r²SCAN molecular dynamics gives the recoil ejection of F from the surface of monolayer of MoS<sub>2</sub> to which 1.4 F per nm² have been added (outermost F atom with 1 F-S bond to the surface, 2.715 eV recoil along the outward surface normal, 1.40 nm² cell, 0 K, single trajectory) a magnetic moment within the F's atomic spheres (at 10.26 fs) of 0.00 μB, a magnetic moment within the F's atomic spheres (at 23.44 fs) of 0.00 μB, a magnetic moment within the F's atomic spheres (at 40.62 fs) of 0.49 μB, a magnetic moment within the F's atomic spheres (at 60.23 fs) of 0.63 μB and a magnetic moment within the F's atomic spheres (at 79.84 fs) of 0.66 μB.